Calculations on the ligand transfer F* + MoO2Cl2 → Cl* + MoO2FCl, which hands Cl to a top Zn atom (originally bonded to 4 F and 1 O) on fluorinated wurtzite ZnO(10-10), with 11.9 F per nm² (1.34 nm² cell) with r2SCAN+rVV10 (remark: other bonds change too; the surface is metastable, as it has a lower form) yield a Cl-Zn distance at the transition state (a bond that the reaction forms) of 2.26 Å, a Mo-F distance at the transition state (a bond that the reaction forms) of 2.64 Å, a Mo-Cl distance at the transition state (a bond that the reaction breaks) of 3.12 Å and a lower bound on the transition state's imaginary frequency of 23 cm-1.